Rb2AgRhCl6 [Fm-3m]
functional: DFT (r2SCAN)
electron effective mass: 0.46 electron masses

C6H8O4 [P1], at 2 GPa
functional: PBEsol+D3(BJ)
remark: doubtful
electron effective mass: 2.67 electron masses

Al₂SnTe [I4̄2d]
functional: DFT (PBEsol)
remark: doubtful
electron effective mass: 0.17 electron masses

HfTi₂Pt₄Sb₄ [Ama2]
functional: DFT (PBEsol)
remark: doubtful: it relaxed to a cell whose proportions differ from the given one's by over 8%
electron effective mass: 0.58 electron masses

Sn₅Ge₃O₈ [P4mm], (001)-plane biaxial strain: -0.75%
functional: r²SCAN+rVV10
remark: doubtful: the gap is so narrow that the bands may be inverted
electron effective mass: 0.25 electron masses

γ-GaSe [R3m], uniaxially strained by +1.5% along [112̄0]
functional: rev-vdW-DF2
electron effective mass: 0.09 electron masses
expt.: unstrained GaSe (hexagonal, P63/mmc): electron mass = 0.5 m_e (in the basal plane)

B₆NP₅ [Pmm2], (001)-plane biaxial strain: -3%
functional: r²SCAN+D4
electron effective mass: 0.37 electron masses

Se2Te [C2]
functional: M06-SX
electron effective mass: 0.18 electron masses

Li₂CdGeS₄ [I4̄2m]
functional: AM05
electron effective mass: 0.26 electron masses

perovskite BiInO₃ [Pna2₁], uniaxially strained by +1.6% along [010]
functional: DFT (r2SCAN)
electron effective mass: 0.93 electron masses

monoclinic Cu₂GeS₃, (100) biaxial strain, ε∥ = -3%, ε⊥ = 0
functional: DFT (r2SCAN)
electron effective mass: 0.17 electron masses

CdBe₂HgSe₄ [I4̄2m]
functional: DFT (PBEsol)
electron effective mass: 0.11 electron masses

C₂₂H₂₄S₂ [P1̄], P = 3 GPa
functional: SOGGA
electron effective mass: 3.83 electron masses

LiAlO₂ [P6₃/mmc], P = 8 GPa
functional: GLLB-SC
electron effective mass: 0.58 electron masses

LiAgCrO₄ [I4̄]
functional: DFT (PBEsol)
electron effective mass: 1.68 electron masses

PbTi₂SiO₆ [Fm3̄m], P = 8 GPa
functional: rMS-RPBEl
electron effective mass: 0.28 electron masses

Mo3S5Se [P3m1]
functional: GFN1-xTB (tight binding)
remark: doubtful: it relaxed to a cell whose proportions differ from the given one's by over 8%
electron effective mass: 0.81 electron masses

CaK2Se2 [P-3m1]
functional: DFT (r2SCAN)
electron effective mass: 0.28 electron masses

C₆H₄BCl₃N₂Te [C2/m]
functional: r²SCAN+D3(BJ)
electron effective mass: 2.02 electron masses

AgC₂N₃ [Pnma], (001)-plane biaxial strain: +1.5%
functional: DFT (PBEsol)
remark: doubtful
electron effective mass: 0.67 electron masses

AgTaO₃ [C2/m]
functional: SCAN
electron effective mass: 0.52 electron masses

AgGaClBr3 [P1]
functional: DFT (PBEsol)
electron effective mass: 0.40 electron masses

GeSb₂Te₄, 2D sheet, uniaxial strain εxx = -1%, x ∥ shortest lattice vector
functional: DFT (LDA)
electron effective mass: 0.10 electron masses

In₂CrO₆ [I4̄2m]
functional: mTASK
electron effective mass: 1.52 electron masses

MgGeN₂ [Cm]
functional: DFT (PBEsol)
electron effective mass: 0.21 electron masses

In₅AlGa₂PAs₇ [Pm], (100) biaxial strain, ε∥ = -4.5%, ε⊥ = 0
functional: DFT (PBEsol)
remark: doubtful: the gap is so narrow that the bands may be inverted
electron effective mass: 0.04 electron masses

La2NiCdO6 [R-3]
functional: DFT (r2SCAN)
electron effective mass: 2.20 electron masses

KRb2Ag3O6 [C2/m], C2/m order with 67% unlike pairs
functional: MVS
electron effective mass: 0.82 electron masses

SiS₂ [C222₁]
functional: v2-sregTM
electron effective mass: 0.87 electron masses

F [R3̄m], P = 4 GPa
functional: DFT (LDA)
electron effective mass: 1.32 electron masses

CBrN [Pmmn], P = 1.5 GPa
functional: rVV10
electron effective mass: 0.66 electron masses

Y6WS12 [R-3]
functional: TASK
remark: doubtful
electron effective mass: 1.08 electron masses